First-principles data

PBEsol ΔSCF on r²SCAN+rVV10 geometries run on hydroxylated α-Al₂O₃(0001) (15.3 bridging OH/nm²), C atom (in C4H10Ga; bonded to 3 H and C; one of 2 alike) of the adsorbed product of the step O-H* + GaEt3 → O-GaEt2* + C2H6, 0.73 nm⁻² coverage (remark: not checked against measurements; the product may have lower forms) finished: C 1s CLS (zero at C attached to 3 H and C in gas-phase Et3Ga) = -1.24 eV
PBEsol ΔSCF on r²SCAN+rVV10 geometries run on Mo(110)-(2×1) with 0.5 ML of O in threefold hollow sites, C atom (in C6H14N; bonded to H, N and 2 C; C-N 1.49 Å, C-C 1.53 to 1.54 Å) of the adsorbed product of the step SiH3(NiPr2) → SiH3* + NiPr2*, 0.89 nm⁻² coverage (remark: not checked against measurements; the product may have lower forms) finished: core-level C 1s binding-energy shift (relative to C bonded to H, N and 2 C in gaseous SiH3(NiPr2), after adding the adsorbate-free surface's work function) = -1.03 eV
r²SCAN ΔSCF on r²SCAN+rVV10 geometries run on Ge(100)-(2×1), with one OH and one H on each dimer, and every OH on the same side of the row, C atom (in C2H5; bonded to 2 H and C, and to Ge of the surface) of reacted ZnEt2 (split into C2H6OZn (with OH from the slab, on O) and C2H5 (on Ge)), coverage 0.78 per nm² (remark: not checked against measurements; other products may be lower) finished: ΔBE(C 1s) relative to C bonded to 2 H, C and Zn in gaseous ZnEt2 = -0.77 eV, C 1s CLS initial-state part vs C with 2 H, C and Zn neighbours in gaseous DEZn = 1.21 eV, final-state (screening) part of the C 1s shift (relative to C bonded to 2 H, C and Zn in gaseous ZnEt2) = -1.98 eV
PBEsol ΔSCF on r²SCAN+rVV10 geometries run on bare 4H-SiC(11-20), C atom (in C2H5; bonded to 2 H and C, and to Si of the surface) of reacted ZnEt2 (split into C2H5Zn (on C and Si) and C2H5 (on Si)), coverage 0.93 per nm² (remark: not checked against measurements; other products may be lower) finished: ΔBE(C 1s) relative to C bonded to 2 H, C and Zn in gaseous ZnEt2 = -0.53 eV